HSE06 + transition-state theory with r2SCAN prefactors predicts that Cl_O in low-density a-InGaZnO$_4$ (5.24 g/cm³) (site-averaged) (remark: a learned potential made the glass; not checked against measurements; only 4 of 8 sites gave a value; a lower hop is often missed; one hop doesn't show how mobile it is) has a log10 of the lowest-barrier hop's rate per second (charge +1, Cl moves to another place, at 100 °C) of -6.9, a log10 of the lowest-barrier hop's rate per second (charge +1, Cl moves to another place, at 250 °C) of -1.2 and a log10 of the lowest-barrier hop's rate per second (charge +1, Cl moves to another place, at 400 °C) of 2.0. DFT-r2SCAN gives Fe at an interstitial site in boron nitride (BN) [F$\bar{4}$3m] (charge state -1, 1 unpaired electron) a distance from Fe to N (the 2nd to 3rd nearest N) of 1.87 Å, a stretching force constant between Fe and N (the 2nd to 3rd nearest N) of 17.3 eV/Å², a distance from Fe to N (the 4th nearest N) of 1.95 Å and a stretching force constant between Fe and N (the 4th nearest N) of 13.3 eV/Å².